Simulation summary

Lu₂ScAlO₆ [R3̄], R-3 order with 36% unlike pairs
functional: DFT-PBEsol
formation energy: -3.39 eV per atom